Calculated properties

Formula  Symmetry  Method  Enthalpy of formation [eV atom⁻¹]
LaLiOSe  P4/nmm  r2SCAN meta-GGA  -2.69